Simulation summary

With r²SCAN, we obtain for a (010)-oriented surface of PdIn$_{2}$ in Fddd (slab thickness = 12.3 Å) a surface energy γ of 0.80 J m⁻². With TM, we obtain for a neutral Tl vacancy (5-fold site) in Fr2Tl3I5 in C2/m (30-atom cell, from the pure elements) (remark: doubtful: it includes the strain energy of another functional's geometry) a defect formation energy of 1.71 eV.